DFT results

With LDA, we obtain for monoclinic Mg2Zn3O5 (space group Cm, monoclinic) (+0.5% uniaxial deformation along [100]) an a-axis length of 10.60 Å, a unit-cell edge length b of 3.201 Å, a cell length c of 7.808 Å, a mass density of 4.700 g/cm3, a mean nearest-neighbour (NN) spacing of 1.949 Å and a shortest Zn nearest-neighbour distance of 1.949 Å. With PBE, we obtain for H2SnMoO6 (space group R-3) an a-axis length of 4.692 Å, a cell length c of 14.32 Å, a mass density of 5.704 g/cm3 and a mean nearest-neighbour (NN) spacing of 1.563 Å. With LDA, we obtain for cubic Ge3As4 (space group P-43m, cubic) an a-axis length of 5.372 Å, a mass density of 5.545 g/cm3 and a mean nearest-neighbour (NN) spacing of 2.457 Å. With PBE, we obtain for rhombohedral Y2ScInN4 (space group R-3m, rhombohedral) an a-axis length of 3.389 Å, a cell length c of 32.54 Å, a mass density of 6.060 g/cm3 and a mean nearest-neighbour (NN) spacing of 2.364 Å. Calculations on K2CoO2 (space group P21/c) with PBE+U yield an a-axis length of 6.668 Å, a unit-cell edge length b of 9.577 Å, a cell length c of 7.055 Å and a lattice parameter β (conventional cell) of 118.0 degrees. With r2SCAN, we obtain for rhombohedral Nb4ZrCN4 (space group R3m, rhombohedral) (at 7.5 GPa) an a-axis length of 3.130 Å, a cell length c of 38.37 Å, a mass density of 8.126 g/cm3, a mean nearest-neighbour (NN) spacing of 2.196 Å and an average Zr-site bond length (6 nearest neighbors) of 2.243 Å. Calculations on LiMn3Fe2O8 (space group R3m) (at 3 GPa) with PBEsol yield an a-axis length of 5.696 Å, a cell length c of 13.89 Å, a mass density of 5.251 g/cm3, a mean nearest-neighbour (NN) spacing of 1.899 Å, a shortest O nearest-neighbour distance of 1.886 Å and a largest O–ligand distance in the first coordination shell of 1.945 Å. With PBE, we obtain for monoclinic Ti6TaVC4 (space group Cm, monoclinic) (at 9 GPa) an a-axis length of 10.32 Å, a unit-cell edge length b of 5.938 Å, a cell length c of 5.947 Å, a mass density of 6.310 g/cm3, a mean nearest-neighbour (NN) spacing of 2.058 Å and a shortest Ti nearest-neighbour distance of 2.062 Å. With PBE, we obtain for hexagonal molybdenum mononitride (space group P6_3/mmc, hexagonal) an a-axis length of 2.858 Å, a cell length c of 11.39 Å, a mass density of 9.064 g/cm3, a mean nearest-neighbour (NN) spacing of 2.164 Å, a shortest Mo nearest-neighbour distance of 2.148 Å and a largest Mo–ligand distance in the first coordination shell of 2.211 Å. In experiments on MoN (hexagonal), the density is 9.2 g/cm³ (298 K). Calculations on hcp iridium (space group P6_3/mmc, hexagonal) ((0001) plane strained biaxially by -2%) with PBE yield an a-axis length of 2.694 Å, a cell length c of 4.535 Å, a mass density of 22.39 g/cm3, a mean nearest-neighbour (NN) spacing of 2.694 Å, a shortest Ir nearest-neighbour distance of 2.694 Å and a largest Ir–ligand distance in the first coordination shell of 2.750 Å. Experiment gives unstrained Ir (fcc, Fm-3m) a density of 22.65 g/cm³ (0 K). Calculations on tetragonal BaCaSn2O6 (space group P4/mmm, tetragonal) ((001) plane strained biaxially by -0.8%) with LDA yield an a-axis length of 4.007 Å, a cell length c of 8.104 Å, a mass density of 6.520 g/cm3, a mean nearest-neighbour (NN) spacing of 2.167 Å, a shortest O nearest-neighbour distance of 1.990 Å and a largest O–ligand distance in the first coordination shell of 2.062 Å. Calculations on LiV4Fe3O12 (space group R-3) with PBE+U yield an a-axis length of 10.48 Å and a cell length c of 6.514 Å.